Calculated properties

At the ωB97M-V without VV10//ωB97X-D3(BJ) level, gaseous SeBr(NH2) (name: amidobromoselenium) shows a dipole moment of 1.83 D.